First-principles data

wurtz-stannite Ag₂CdSiS₄ by PBEsol (remark: doubtful) -> total (electronic + ionic) dielectric constant 9.6
ReOF2, Mn substituting for Re in a sheet, 1 in 8 by PBEsol (remark: doubtful: the moment doesn't fit the electron count, so bands are partly filled on this k-mesh) -> net magnetic moment of the simulation cell (spin only) 1.333 Bohr magnetons, maximum site-projected spin moment 1.857 Bohr magnetons
TiAgIn in P63/mmc, (11-20) surface, 4.6 Å film by PET-OMAD-S (machine-learned potential) -> γ_surf 1.07 J/m^2
NbMoS₃Se in Cm, No. 8, sheet, 1-layer-thick film by r²SCAN+D3(BJ) -> IP 5.96 eV
V₂MoMn, (110) film, film thickness ~8 Å by r2SCAN -> vacuum work function 4.75 eV
ordered Mg₀.₂₅Zn₀.₇₅Cu in P4/mmm, No. 123, neutral zinc vacancy (site 2 of 3), 32 atoms per supercell by r2SCAN -> maximum host-atom displacement Δr_max 0.093 Å
MgMoO₄ in P4/nbm, No. 125 by HSE06 -> electron effective mass 1.21 m0
NaAgMnTe2 in P3m1, Bi substituting for Te (next to 1 Ag and 3 Mn), 1 in 12 by LDA (remark: not the ground state) -> net magnetic moment of the simulation cell (spin only) 29 Bohr magnetons, maximum site-projected spin moment 4.085 Bohr magnetons
Co2NiCuAl4 in Amm2, In substituting for Al (site 1 of 2), 1 in 16 by HSE06 -> energy of substitution 1.71 eV
Al4Sb3P in P-43m by HSE06 -> computed largest energy gap near the Fermi level 1.462 eV, computed energy gap between occupied and unoccupied states 1.462 eV
Mg₈LaZn₄ in I4/mmm, No. 139, indium at the zinc position (site 1 of 2), 1 out of 16 by OFR2 (remark: doubtful: it includes the strain energy of another functional's geometry) -> energy of substitution -0.16 eV
PtNi₅Al₆ in Cmmm, No. 65, neutral nickel vacancy (site 3 of 3), 36 atoms per supercell by HISS -> electronic DOS in a window of about ±0.4 eV centered on the Fermi energy 0.274 states/eV per atom
LiRhSe2 in P-3m1, (10-10) surface, 9.8 Å film by N12 -> vacuum work function 4.94 eV
MnHfF₆ in R3̄, No. 148, (101̄0) surface, thickness t = 8.3 Å by PBEsol+DMFT -> largest paramagnetic-state d-shell local moment at long times 4.919 Bohr magnetons, largest unscreened (instantaneous) d-shell local moment 4.927 Bohr magnetons
Zr₃Ru₄Ga in P4/mmm, No. 123, neutral gallium vacancy, 32-atom simulation cell, with respect to the elemental phases by MACE-MPA-0 (machine-learned potential) -> E_f 3.02 eV
Nb4Cr4CN3 in Amm2, Cl substituting for N (site 2 of 2), 1 in 6 by LDA (remark: doubtful: it includes the strain energy of another functional's geometry) -> energy of substitution 4.69 eV
In₂Ga₄Te₃Se₃ in Cm, No. 8, sheet, 2 layers thick by MACE-MPA-0+D3(BJ) (machine-learned potential) -> cleavage energy 0.33 J/m^2
Cu3AsSe4 in P-43m, Si substituting for As, 1 in 8 by r2SCAN -> energy of substitution -1.28 eV
HfTaS₂Se₂, antimony at the hafnium position in a sheet, 1 out of 6 by r2SCAN -> lattice parameter a 3.587 Å, cell parameter along the b axis 6.293 Å, vertical height h between the lowest and highest atoms 3.170 Å, average distance from the dopant site to its 6 nearest neighbors 2.696 Å, ΔA_atom/A_atom 2.318 %
KLiZnTe₂ in C2/m, No. 12, (100) surface, thickness t = 18.0 Å by PBEsol -> electron affinity χ 2.67 eV
Ca₂LaSbO₆ in P2₁/c, No. 14 by HISS+SOC -> computed direct band gap 6.735 eV
MnSe2O5 in C2/c, neutral Mn vacancy, 32-atom cell, from the pure elements by PBEsol (remark: doubtful: two programs disagree under PBEsol) -> E_f 1.78 eV
Sc₄SiSe₃ in I4/mmm, No. 139, (100) surface, thickness t = 5.4 Å by PBEsol -> vacuum work function 3.62 eV
Ag₃PSe₄ in Pmn2₁, No. 31, chromium at the phosphorus position, 1 out of 4 by MACE-MPA-0 (machine-learned potential) -> energy of substitution -0.31 eV
K₂CdGeSe₂S₂ in C2, No. 5 by SCAN (remark: doubtful: it includes the strain energy of another functional's geometry) -> energy of mixing ΔE_mix (reference states: K₂CdGeSe₄ and K₂CdGeS₄, both in space group I4̄2m) 5.481 meV/atom
vacancy-ordered double perovskite Rb₂PdBr₆, (110) surface, thickness t = 7.3 Å by HSE06 -> mean distance to the closest neighbouring atom 2.703 Å, z_max − z_min of the slab's atomic positions 6.980 Å, shortest interatomic distance 2.459 Å
ordered InP₀.₅As₀.₂₅Sb₀.₂₅ in I4̄, No. 82, silicon at the phosphorus position (site 1 of 2), 1 out of 10 by r2SCAN -> lattice parameter a 6.130 Å, unit-cell parameter c 12.20 Å, average distance from the dopant site to its 4 nearest neighbors 2.562 Å, ΔV_atom/V_atom 0.328 %
Ti2N in P-31m, (11-20) surface, 10.2 Å film by HSE06 -> computed E_gap 0.00 eV
ordered FeGa₀.₂₅Al₀.₇₅ in Pmmm, No. 47 by PBEsol+DMFT -> computed E_gap 0.00 eV
ordered Cd₀.₅Zn₀.₅Se in R3m, No. 160 by SOGGA (remark: doubtful: it includes the strain energy of another functional's geometry) -> E_f -0.54 eV atom⁻¹
Ag4SiSe4 in Cm, (010) surface, 13.2 Å film by r2SCAN -> electron affinity χ 5.55 eV
TiSn₂PtS₈ in P2/m, No. 10, neutral sulfur vacancy (next to 2 Sn and 1 Ti), 24 atoms per supercell by LDA -> electronic DOS in a window of about ±0.4 eV centered on the Fermi energy 0.162 states/eV per atom